First-principles data

PBE0-D3(BJ)/SMD//B3LYP-D4 predicts that aqueous Si-Si bond oxidation by H2O2 with added NH3 in the Si(SiH3)(OH)2-SiH3 cluster used to model silicon (microsolvated by 3 additional waters, 1 M etchant with its components preassociated, oxidation via a stepwise route) (remark: this method missed its lab check) has a ΔG‡ at 25 °C (maximum rise in G from the reactants or any prior minimum) of 52.9 kJ mol⁻¹ and a common logarithm of the transition-state theory (TST) rate per bond per second with 1 molar pre-associated etchant at 25 °C of 3.5.
RPBE//rev-vdW-DF2 gives the reaction Ru(cymene)(chd)* → Ru(cyclo[C(C(CH3)2)CHCHC(CH3)CHCH])(chd)* + H* on Ru(0001) precovered with 5.0 H per nm² (1.59 nm² cell, chd: 1,3-cyclohexadiene, cymene: p-cymene) (remark: the search may have missed a lower arrangement of the layer; the reactant is unbound in this method, so this means little) a reaction barrier measured from the adsorbed reactant of 0.49 eV.